With DFT-HSE06, we obtain for interstitial carbon close to the interface of nitridated SiO2 on the polar faces of 4H-SiC (1.8 Å into the amorphous SiO2 from interface 1, the Si face, (0001), of 4H-SiC against nitrided SiO2, bonded to 1 C + 1 H at charge +2, bonded to 1 C + 2 Si at charge -2) (remark: one site in one model; its rebonding leaves an atom further out short of a bond; the defect moves or rebonds away from this site) a net spin polarization N↑ − N↓ in charge state +2 of 0.00 Bohr magnetons, a nearest-neighbor distance of the C atom, to H, charge state +2 of 1.065 Å and a q_IAO(C), charge state +2 of -0.12 e.